DFT results

a 5-atom Pd cluster on Si(111), with one CH3 on each top Si atom, lowest form found, unreacted with the surface by r2SCAN+rVV10 (remark: this method missed its lab check; an atom lies within the surface; the lowest form lies wholly beneath the top layer; rests on an intact structure that is metastable against reacting with the surface; the flat form isn't level) => per-atom atomisation energy of the adsorbed cluster into gas-phase atoms, leaving the clean slab 3.75 eV
Ni_3/ZnO(10-10) (wurtzite, bare surface), best structure from the search, no reaction with the substrate by rev-vdW-DF2 (remark: the same calculation in r2SCAN+rVV10 missed its lab check; rests on an intact structure that is metastable against reacting with the surface; the program warned about an electronic state) => per-atom atomisation energy of the adsorbed cluster into gas-phase atoms, leaving the clean slab 3.31 eV
adsorbed Bi cluster of size n = 6 on an isolated MoS2 monolayer with a 1/16 fraction of S vacancies in its top S plane, best structure from the search, no reaction with the substrate by rev-vdW-DF2 (remark: the same calculation in r2SCAN+rVV10 missed its lab check) => per-atom atomisation energy of the adsorbed cluster into gas-phase atoms, leaving the clean slab 2.62 eV
a 4-atom Mn cluster on α-cristobalite SiO2(101) with 2.4 OSiMe3 and 2.4 OH per nm², lowest form found, unreacted with the surface by r2SCAN+rVV10 (remark: this method missed its lab check; may include a change of the surface itself; an atom lies within the surface; rests on an intact structure that is metastable against reacting with the surface; its magnetic state differs between methods) => per-atom atomisation energy of the adsorbed cluster into gas-phase atoms, leaving the clean slab 1.20 eV, dissociation energy into adsorbed 2-atom and 2-atom clusters 2.17 eV